Task: estimate the DFT-r2SCAN result for delafossite LuAgO$_2$ in #166.
Answer: incompressibility 123 GPa

Q: What does r2SCAN+rVV10 give for Cd$_3$Zn$_5$Br$_{16}$ in #5?
A: The incompressibility is 14 GPa.

Q: What does r2SCAN+rVV10 give for Bi$_2$Ge$_3$Te$_6$ in #166?
A: The incompressibility is 37 GPa.

Task: estimate the DFT-r2SCAN result for MgIr$_2$O$_6$ in #150.
Answer: incompressibility 229 GPa

Task: estimate the DFT-r2SCAN result for Mo$_5$N$_4$ in #166.
Answer: incompressibility 357 GPa

Q: What does DFT-PBEsol give for BaCaNi$_2$H$_6$ in #225?
A: The incompressibility is 89 GPa.

Q: What does DFT-r2SCAN give for WBe2 in Fd-3m?
A: The incompressibility is 230 GPa.

Task: estimate the DFT-r2SCAN result for ThSiC$_2$ in #122.
Answer: incompressibility 167 GPa

Task: estimate the r2SCAN+U result for V$_2$Si$_4$O$_{11}$ in #1.
Answer: incompressibility 68 GPa

Q: What does DFT-r2SCAN give for ReOs$_2$Al$_3$Ge$_2$ in #123?
A: The incompressibility is 220 GPa.

Task: estimate the DFT-r2SCAN result for BeGa$_2$GeN$_4$ in #121.
Answer: incompressibility 200 GPa

Q: What does r2SCAN+rVV10 give for MgCdTe$_2$ in #115?
A: The incompressibility is 40 GPa.

Q: What does DFT-r2SCAN give for Cu$_3$In$_3$Se$_2$S$_4$ in #115?
A: The incompressibility is 70 GPa.

Task: estimate the r2SCAN+rVV10 result for SrNd2Te4 in P2/m.
Answer: incompressibility 33 GPa

Task: estimate the r2SCAN+rVV10 result for Cs2Pt3Se4 in Fmmm.
Answer: incompressibility 28 GPa

Task: estimate the r2SCAN+rVV10 result for Be3SiAs2Te2 in I-42d.
Answer: incompressibility 73 GPa